Simulation summary

Q: What does PET-OMAD-S (machine-learned potential) give for Hf3ZrO8 [Amm2] (+1.12% shear strain between [010] and [100])?
A: The energy relative to the unstrained cell is 0.732 meV/atom and the shear stress is 1.921 GPa.

Task: estimate the MACE-MPA-0 (machine-learned potential) result for Cd5 Hg1 S6 [P3m1] (+3.38% shear strain between [0001] and [11-20]).
Answer: energy relative to the unstrained cell 1.194 meV/atom and shear stress 0.427 GPa

Q: What does PBE+D3(BJ) give for AsPN2Cl4 [Cm] (+3% uniaxial strain along [010])?
A: The energy relative to the unstrained cell is 0.480 meV/atom and the uniaxial stress, positive in tension is 0.331 GPa.

Q: What does SevenNet-l3i5 (machine-learned potential) give for C3 Nb1 Ta1 Ti1 [Pm] (+3% shear strain between [001] and [100])?
A: The energy relative to the unstrained cell is 6.763 meV/atom and the shear stress is 6.542 GPa.